Simulation summary

1. Ga5AlN6 (space group C222), neutral Ga vacancy (site 1 of 3), 24-atom cell: LDA (remark: doubtful: the cell, or its vacuum, may be too small for this result) total spin moment ms of the cell 0.500 μB, maximum local spin moment 0.167 μB
2. tetragonal Na3TaS4 (space group No. 121), substitutional Cd impurity at the Na site (site 1 of 2), substituted fraction x = 1/15: r2SCAN+D3(BJ)-ATM total spin moment ms of the cell 1 μB, maximum local spin moment 0.143 μB
3. orthorhombic Y3SbO7 (space group No. 63), substitutional Si impurity at the Sb site, substituted fraction x = 1/4: r²SCAN total spin moment ms of the cell 1 μB, maximum local spin moment 0.385 μB
4. triclinic Cs3YF6 (space group No. 2), substitutional O impurity at the F site (site 1 of 3), substituted fraction x = 1/18: GGA-PBEsol total spin moment ms of the cell 1 μB, maximum local spin moment 0.864 μB
5. monoclinic Ga2Si2O7 (space group No. 12), substitutional Pb impurity at the Ga site, substituted fraction x = 1/8: r²SCAN total spin moment ms of the cell 1 μB, maximum local spin moment 0.209 μB
6. wurtzstannite Cu2ZnSiSe4, substitutional Sb impurity at the Zn site, substituted fraction x = 1/4: PBEsol+D3 total spin moment ms of the cell 0.976 μB, maximum local spin moment 0.221 μB
7. orthorhombic SrPtH4 (space group No. 71), neutral H vacancy, 36 atoms/cell: HSE12s (remark: doubtful) total spin moment ms of the cell 1 μB
8. hexagonal CdSe, substitutional Mo impurity at the Cd site, substituted fraction x = 1/18: r²SCAN (remark: doubtful) total spin moment ms of the cell 0.250 μB, maximum local spin moment 0.199 μB
9. Sr2HfIrO6 (space group C2/m), neutral Sr interstitial, 30-atom cell: HSE06 total spin moment ms of the cell 1 μB, maximum local spin moment 0.461 μB
10. tau-MnAl (space group No. 123), substitutional Ag impurity at the Mn site, substituted fraction x = 1/16: r2SCAN+rVV10 (remark: doubtful) total spin moment ms of the cell 40.49 μB
11. triclinic TiAgF6 (space group No. 2), neutral F vacancy (site 1 of 3), 32 atoms/cell: GGA-PBEsol total spin moment ms of the cell 3 μB, maximum local spin moment 0.535 μB
12. orthorhombic LiMnPO4 (space group No. 63), substitutional Fe impurity at the Mn site, substituted fraction x = 1/4: r²SCAN (remark: not the ground state) total spin moment ms of the cell 19 μB, maximum local spin moment 4.565 μB
13. SiS2 (space group P21/c), Cr substituting for Si, 1 in 12: r2SCAN+rVV10 total spin moment ms of the cell 2 μB, maximum local spin moment 1.868 μB
14. trigonal ordered Cd0.5Hg0.5Te (space group No. 156), neutral Cd antisite on the Te site (site 6 of 6), 36 atoms/cell: r²SCAN (remark: doubtful) total spin moment ms of the cell 0.444 μB, maximum local spin moment 0.054 μB
15. tetragonal ordered Mg0.4Cd0.6S0.8Te0.2 (space group No. 119), substitutional Cu impurity at the Mg site, 10% Cu substitution: HSE06 total spin moment ms of the cell 1 μB, maximum local spin moment 0.553 μB
16. monoclinic In3Ga4P5As2 (space group No. 8), neutral P antisite on the In site (site 3 of 3), 42 atoms/cell: GGA-PBEsol (remark: doubtful: it relaxed to a cell whose proportions differ from the given one's by over 8%) total spin moment ms of the cell 0.222 μB, maximum local spin moment 0.064 μB